DFT results

When a slab cut parallel to the (010) plane of ordered Sr0.5Ca0.5H2 (~14 Å thick, indexed on the ordered crystal's axes) is calculated with PBE, the valence band maximum below the vacuum level is 3.85 eV.
When a GaIn2Sb3(11-20) slab (No. 156) (9.0 Å thick layer) is calculated with AM05, the valence band maximum below the vacuum level is 4.44 eV.
When an In2Ba4S5Te2(100) slab (No. 127) (4.2 Å thick layer) is calculated with PBE0@PBE, the valence band maximum below the vacuum level is 5.53 eV.
When an In3PAs2(11-20) slab (No. 156) (4.3 Å thick layer) is calculated with PBE, the valence band maximum below the vacuum level is 5.20 eV.
We ran LAK on the (10-10) surface of α-quartz SiO2 (P3221) (11.4 Å film) (remark: doubtful: the cell's symmetry or starting geometry may have kept it from a lower structure) and found that its valence band maximum below the vacuum level is 7.73 eV. As measured, SiO2 (amorphous) has an ionisation energy of 9.4 eV.
When the (10-10) surface of Ge3Si (P63mc) (10.4 Å film, hydrogen-capped) is calculated with HSE06@PBE, the valence band maximum below the vacuum level is 4.78 eV.
We ran HSE06 on the (110) surface of zinc-blende HgSe (F-43m) (17.4 Å film) and found that its valence band maximum below the vacuum level is 5.75 eV. Experimentally, HgSe (F-43m) has an ionisation energy of 5.8 eV (photoelectric threshold).
When a slab cut parallel to the (110) plane of AlLiF4 (roughly 9 Å in thickness, outermost F sites occupied by Br) is calculated with PBE, the valence band maximum below the vacuum level is 7.34 eV.
We ran r2SCAN on a sheet of BAs (P63/mmc) (3 layers) and found that its valence band maximum below the vacuum level is 5.18 eV.
When a sheet of alpha-MoCl3 (C2/m) (2 layers) is calculated with PBEsol (remark: doubtful: the pseudopotential, basis or grid may have caused an error), the valence band maximum below the vacuum level is 5.30 eV.
We ran LDA on a B3N2P(100) slab (No. 44) (6.9 Å thick layer) and found that its valence band maximum below the vacuum level is 6.08 eV.
We ran PBE+D3(BJ) on a two-dimensional structure of SnSSe (No. 12) (2-layer stack) and found that its valence band maximum below the vacuum level is 6.15 eV.